First-principles data

Formula, Symmetry, Method, Remark, Energy difference ΔE with respect to the Fmm2 ordered configuration [meV per atom]
Ag2CdSiSe2Te2, Cm, sX-LDA, doubtful: it includes the strain energy of another functional's geometry, -4.271
orthorhombic Zr4N4BrClI2, Aem2, SOGGA, doubtful: it includes the strain energy of another functional's geometry, -8.653